formula & system & functional & remark & result \\
\hline
bare (0001) face of ruthenium & inhibitor layer of benzoic acid (bound by PhCOOH → C7H5O2* + ½ H2), cell footprint 1.57 nm² & optB88-vdW//r2SCAN+rVV10 & r2SCAN+rVV10 missed its lab check on layers' densities and losses & saturation coverage, until sites run out or further molecules gain over 2.0 eV less than the first 2.5 molecules per nm² \\
bare (111) face of copper & inhibitor layer of (dimethylamino)dimethyl(octyl)silane (bound by SiMe2(nOct)(NMe2) → SiC12H28N* + ½ H2), cell footprint 1.48 nm² & RPBE//r2SCAN+rVV10 & r2SCAN+rVV10 missed its lab check on layers' densities and losses & saturation coverage, until sites run out or further molecules gain over 0.6 eV less than the first 2.0 molecules per nm² \\
amorphous SiO2 with 4.1 OH/nm² & inhibitor layer of pinacolborane (bound by HBpin + H* → BC6H12O2* + H2), cell footprint 1.45 nm² & ωB97M-V//r2SCAN+rVV10 & r2SCAN+rVV10 missed its lab check on layers' densities and losses; one patch of a glass that a learned potential made; sensitive to the site; the slab has a lower form; this layer may not form & saturation coverage, until sites run out or further molecules gain over 1.0 eV less than the first 2.8 molecules per nm² \\
bare TiN(100) surface & inhibitor layer of butyl(dimethylamino)dimethylsilane (bound by SiMe2(nBu)(NMe2) → SiC8H20N* + ½ H2), cell footprint 1.78 nm² & RPBE//r2SCAN+rVV10 & r2SCAN+rVV10 missed its lab check on layers' densities and losses; this layer may not form & saturation coverage, until sites run out or further molecules gain over 0.5 eV less than the first 1.1 molecules per nm² \\
bare (110) face of molybdenum & inhibitor layer of methanethiol (bound by MeSH → CH3S* + ½ H2), cell footprint 1.54 nm² & rev-vdW-DF2//r2SCAN+rVV10 & r2SCAN+rVV10 missed its lab check on layers' densities and losses; its electronic state is in doubt & saturation coverage, until sites run out or further molecules gain over 2.0 eV less than the first 7.8 molecules per nm² \\
bare (110) face of tungsten & inhibitor layer of N,N-dimethylaniline (bound by PhNMe2 → C8H10N* + ½ H2), cell footprint 1.48 nm² & rev-vdW-DF2//r2SCAN+rVV10 & r2SCAN+rVV10 missed its lab check on layers' densities and losses & saturation coverage, until sites run out or further molecules gain over 2.0 eV less than the first 2.0 molecules per nm² \\